Computed values

ordered Ga₀.₅Al₀.₅As (P3m1), neutral aluminum vacancy (VAl) (site 2 of 3), 48-atom host supercell, chemical potentials taken from the elemental phases
functional: DFT-PBEsol
formation energy: 3.64 eV

Mg₃Sn, (0001)-oriented slab, about 13 Å thick, with cadmium in place of the outermost magnesium
functional: DFT-PBEsol
mean distance to the nearest neighbour: 3.088 Å
height between the outermost atoms: 10.37 Å
distance from a replaced site to the nearest atom of the rest of the film: 3.134 Å

Ag₃In, (111)-oriented slab, ~10 Å thick
functional: DFT-PBEsol
remark: doubtful
density of states within about 0.2 eV of the Fermi level: 0.401 states/eV per atom

In₂AlSb₂As(112̄0) surface (P3m1), 6.6 Å thin film
functional: hybrid DFT (HSE06)
electron affinity: 4.50 eV

Ta3Cr2NbC6 (Pmm2)
functional: DFT (LDA)
calculated band gap: 0.00 eV

PdNiInSb (Pmn2₁)
functional: PET-OMat-S (machine-learned potential)
remark: without LO-TO splitting
highest zone-center phonon: 203 cm-1

SnGeSi (Imm2)
functional: PET-OMat-S (machine-learned potential)
formation energy: 0.10 eV/atom

HfO2 (Pca21), Cu substituting for Hf, 1 in 8
functional: DFT (r2SCAN)
net spin moment of the cell: 1 μB
largest spin moment on one atom: 0.392 μB

beta-Ga2Se3 (Cc), Ge substituting for Ga (site 1 of 2), 8.33% Ge
functional: DFT-PBEsol
remark: doubtful
net spin moment of the cell: 0.094 μB
largest spin moment on one atom: 0.011 μB

PbSnSTe (R3m), neutral tellurium on the tin site (TeSn), 28-atom host supercell
functional: DFT-PBE
calculated gap between filled and empty levels: 0.082 eV

LaScTa₂O₈ (C222)
functional: AM05
volume: 14.8 Å³/atom

ordered Cd₀.₂Mg₀.₃Zn₀.₅Te (Pm)
functional: DFT-PBEsol
formation energy: -0.50 eV/atom